Computed values

Q: What does SevenNet-0 (machine-learned potential) give for a Sc$_{4}$RuPd$_{3}$(110) slab [No. 123] (slab thickness = 9.1 Å)?
A: The surface energy is 1.07 J/m^2.

Q: What does HSEsol give for a Cs$_{2}$ThCl$_{6}$(111) slab [No. 225] (slab thickness = 18.5 Å) (remark: doubtful: it includes the strain energy of another functional's geometry)?
A: The surface energy is 0.03 J/m^2.

Q: What does PBEsol+U give for a Ca$_{2}$V$_{2}$O$_{7}$(110) slab [No. 12] (slab thickness = 11.2 Å) (remark: doubtful: it includes the strain energy of another functional's geometry)?
A: The surface energy is 0.64 J/m^2.

Q: What does r²SCAN give for a Cd$_{3}$Se$_{2}$Te(010) slab [No. 9] (slab thickness = 11.4 Å)?
A: The surface energy is 0.29 J/m^2.

Q: What does GGA-PBEsol give for a Nb$_{2}$Co$_{2}$In(100) slab [No. 127] (slab thickness = 10.5 Å)?
A: The surface energy is 2.38 J/m^2.

Task: estimate the HSE result for a TiRuRhZn(110) slab [No. 216] (slab thickness = 6.4 Å) (remark: doubtful: it includes the strain energy of another functional's geometry).
Answer: surface energy 2.23 J/m^2

Q: What does GGA-PBEsol give for an AgCu$_{4}$(100) slab [No. 129] (slab thickness = 10.8 Å)?
A: The surface energy is 1.64 J/m^2.

Q: What does SevenNet-0 (machine-learned potential) give for a Cs$_{2}$SnHgBr$_{6}$(10$\bar{1}$0) slab [No. 148] (slab thickness = 9.2 Å) (remark: doubtful: the cells may differ in a second way, such as a distortion that only some of them made, so their differences needn't come from the stated change)?
A: The surface energy is 0.00 J/m^2.